Simulation summary

crystal & symmetry & method & mean atomic volume [Å^3/atom] \\
\hline
Tl$_{3}$SeO$_{4}$F & No. 140 & PBEsol & 18.3 \\